Calculated properties

Task: estimate the DFT-PBE result for AuLi₂CsS₂ (C2/m) (remark: doubtful).
Answer: average bond length from Au to its 2 closest atoms 2.343 angstrom

Q: What does DFT-PBE give for K4AgAuSb2 (C2/m)?
A: The average bond length from Au to its 2 closest atoms is 2.693 angstrom and the average bond length from Ag to its 2 closest atoms is 2.717 angstrom.